{"compound": "hydroxylated α-cristobalite SiO2(101) (single silanols, 4.9 OH/nm²)", "system": "band of the Si-O stretch of OH bonded to Ir and Si (one mode per cell) at the reacting site after the step O-H* + Ir(EtCp)(cod) → O-Ir(cod)* + EtCpH (cod = 1,5-cyclooctadiene), supercell cross-section 1.6 nm²", "method": "PBEsol", "remark": "another conformer than in r2SCAN+rVV10; the product may have lower forms", "avg. bond length (stretching bonds) [Å]": 1.676}